First-principles data

HSE06 predicts that TiGeSi2O8 (Immm) (-0.8% biaxial strain in the (001) plane) has a theoretical band gap of 3.53 eV.